Calculated properties

DFT-HSE06 gives CaLuThB3N6 (P-1) (wavelength: 589) a n(589 nm, HSE06) of 2.34 and an optical birefringence at a wavelength of 589 nm based on the HSE06 electronic structure of 0.137.